Computed values

Crystal  Symmetry  Functional  Result
La2IrCu  Amm2  r2SCAN  interband imaginary permittivity ε″ at 0.5 eV 56; interband imaginary permittivity ε″ at 0.75 eV 29; interband imaginary permittivity ε″ at 1 eV 18; interband imaginary permittivity ε″ at 1.25 eV 12; interband imaginary permittivity ε″ at 1.5 eV 18; interband imaginary permittivity ε″ at 2 eV 21
EuPd3  Pm-3m, no. 221  r2SCAN  interband imaginary permittivity ε″ at 0.5 eV 14; interband imaginary permittivity ε″ at 0.75 eV 28; interband imaginary permittivity ε″ at 1 eV 13; interband imaginary permittivity ε″ at 1.25 eV 7.8; interband imaginary permittivity ε″ at 1.5 eV 12; interband imaginary permittivity ε″ at 2 eV 16
Sr5Ga2Al3Sn  P-6m2, no. 187  r2SCAN  interband imaginary permittivity ε″ at 0.5 eV 21; interband imaginary permittivity ε″ at 0.75 eV 13; interband imaginary permittivity ε″ at 1 eV 18; interband imaginary permittivity ε″ at 1.25 eV 27; interband imaginary permittivity ε″ at 1.5 eV 28; interband imaginary permittivity ε″ at 2 eV 21
YTaFe4  F-43m, no. 216  r2SCAN  interband imaginary permittivity ε″ at 0.5 eV 28; interband imaginary permittivity ε″ at 0.75 eV 31; interband imaginary permittivity ε″ at 1 eV 42; interband imaginary permittivity ε″ at 1.25 eV 31; interband imaginary permittivity ε″ at 1.5 eV 40; interband imaginary permittivity ε″ at 2 eV 29
Zr6AuTe2  P-62m  r2SCAN  interband imaginary permittivity ε″ at 0.5 eV 62; interband imaginary permittivity ε″ at 0.75 eV 49; interband imaginary permittivity ε″ at 1 eV 44; interband imaginary permittivity ε″ at 1.25 eV 36; interband imaginary permittivity ε″ at 1.5 eV 30; interband imaginary permittivity ε″ at 2 eV 21
Pd8Zn2In  C2/m, no. 12  r2SCAN  interband imaginary permittivity ε″ at 0.5 eV 58; interband imaginary permittivity ε″ at 0.75 eV 47; interband imaginary permittivity ε″ at 1 eV 45; interband imaginary permittivity ε″ at 1.25 eV 33; interband imaginary permittivity ε″ at 1.5 eV 27; interband imaginary permittivity ε″ at 2 eV 18
Au2AgAl  Imm2, no. 44  r2SCAN  interband imaginary permittivity ε″ at 3 eV 8.7; interband imaginary permittivity ε″ at 5 eV 4.5
Sc2Ni2Ga3  C2/m, no. 12  r2SCAN  interband imaginary permittivity ε″ at 3 eV 12; interband imaginary permittivity ε″ at 5 eV 9.5
Ni3AlSi2  P-3m1, no. 164  r2SCAN  interband imaginary permittivity ε″ at 3 eV 10; interband imaginary permittivity ε″ at 5 eV 9.4
Ca2Cu5Al5  Pmmm, no. 47  r2SCAN  interband imaginary permittivity ε″ at 0.5 eV 96; interband imaginary permittivity ε″ at 0.75 eV 42; interband imaginary permittivity ε″ at 1 eV 18; interband imaginary permittivity ε″ at 1.25 eV 11; interband imaginary permittivity ε″ at 1.5 eV 14; interband imaginary permittivity ε″ at 2 eV 19
Ca3Al8  Immm, no. 71  r2SCAN  interband imaginary permittivity ε″ at 0.5 eV 46; interband imaginary permittivity ε″ at 0.75 eV 21; interband imaginary permittivity ε″ at 1 eV 16; interband imaginary permittivity ε″ at 1.25 eV 17; interband imaginary permittivity ε″ at 1.5 eV 25; interband imaginary permittivity ε″ at 2 eV 22
Sc6C2NS3  C2/m, no. 12  r2SCAN  interband imaginary permittivity ε″ at 0.5 eV 0.66; interband imaginary permittivity ε″ at 0.75 eV 0.19; interband imaginary permittivity ε″ at 1 eV 0.07; interband imaginary permittivity ε″ at 1.25 eV 0.03; interband imaginary permittivity ε″ at 1.5 eV 0.03; interband imaginary permittivity ε″ at 2 eV 3.7
Ni2RhZnC  P4/mmm, no. 123  r2SCAN  interband imaginary permittivity ε″ at 0.5 eV 22; interband imaginary permittivity ε″ at 0.75 eV 39; interband imaginary permittivity ε″ at 1 eV 37; interband imaginary permittivity ε″ at 1.25 eV 34; interband imaginary permittivity ε″ at 1.5 eV 24; interband imaginary permittivity ε″ at 2 eV 17
La3Y5S8  R-3m  r2SCAN  interband imaginary permittivity ε″ at 3 eV 1.4; interband imaginary permittivity ε″ at 5 eV 3.7
ι-Ce7O12  -  r2SCAN+U  interband imaginary permittivity ε″ at 0.5 eV 0.40; interband imaginary permittivity ε″ at 0.75 eV 1.0; interband imaginary permittivity ε″ at 1 eV 0.33; interband imaginary permittivity ε″ at 1.25 eV 0.21; interband imaginary permittivity ε″ at 1.5 eV 0.35; interband imaginary permittivity ε″ at 2 eV 0.15
AgCu2TeSe4  I-42m  r2SCAN+rVV10  interband imaginary permittivity ε″ at 0.5 eV 12; interband imaginary permittivity ε″ at 0.75 eV 5.8; interband imaginary permittivity ε″ at 1 eV 10; interband imaginary permittivity ε″ at 1.25 eV 17; interband imaginary permittivity ε″ at 1.5 eV 16; interband imaginary permittivity ε″ at 2 eV 15